First-principles data

| compound | space group | case | method | remark | result |
|---|---|---|---|---|---|
| tetragonal VNbTa₂N₄ | P4mm | - | MACE-MPA-0 (machine-learned potential) | not the ground state | lowest q = 0 optical phonon frequency ν_opt (minus sign if imaginary) 73.84 cm-1 |
| tetragonal TaPO₅ | P4/nmm | - | DFT (PBEsol) | - | lowest q = 0 optical phonon frequency ν_opt (minus sign if imaginary) 36.80 cm-1; ⟨ε_∞⟩ 4.056; long-wavelength index of refraction (isotropic average) 2.014; optical anisotropy Δn (n_e − n_o) 0.063 |
| rhombohedral Bi | R-3m | under biaxial strain of +1.6% in the (11-20) plane | PET-OMat-S (machine-learned potential) | - | lowest q = 0 optical phonon frequency ν_opt (minus sign if imaginary) 79.41 cm-1 |
| triclinic GaCl₃ | P-1 | 3 GPa | HSE06+D3 | - | lowest q = 0 optical phonon frequency ν_opt (minus sign if imaginary) 52.16 cm-1 |
| trigonal Bi₂Eu₃ | P-3m1 | - | DFT (PBEsol) | - | lowest q = 0 optical phonon frequency ν_opt (minus sign if imaginary) 48.63 cm-1 |
| CoSb2-type IrN₂ | - | uniaxial strain ∥ [010]: +2.4% | DFT (r2SCAN) | - | lowest q = 0 optical phonon frequency ν_opt (minus sign if imaginary) 172.5 cm-1 |
| rhombohedral HfMnO₃ | R-3 | with the lattice vectors of MnPtO₃ | DFT (r2SCAN) | - | lowest q = 0 optical phonon frequency ν_opt (minus sign if imaginary) 127.1 cm-1 |
| tetragonal NbCsNa₂O₄ | I-42m | - | DFT (PBEsol) | - | lowest q = 0 optical phonon frequency ν_opt (minus sign if imaginary) 92.44 cm-1; ⟨ε_∞⟩ 3.013; long-wavelength index of refraction (isotropic average) 1.736; optical anisotropy Δn (n_e − n_o) 0.015 |
| D019 SnNi₃ | - | under biaxial strain of -0.8% in the (10-10) plane | hybrid DFT (HSE06) | - | lowest q = 0 optical phonon frequency ν_opt (minus sign if imaginary) 100.8 cm-1 |
| trigonal PuCs₂Cl₆ | P-3m1 | - | PET-OMat-S (machine-learned potential) | - | lowest q = 0 optical phonon frequency ν_opt (minus sign if imaginary) 31.46 cm-1 |
| tetragonal Zn₂HgMgS₄ | I-42m | - | PET-OMat-S (machine-learned potential) | - | lowest q = 0 optical phonon frequency ν_opt (minus sign if imaginary) 53.80 cm-1 |
| trigonal Nb₂Ta₃CN₄ | P3m1 | - | SevenNet-l3i5 (machine-learned potential) | - | lowest q = 0 optical phonon frequency ν_opt (minus sign if imaginary) 71.36 cm-1 |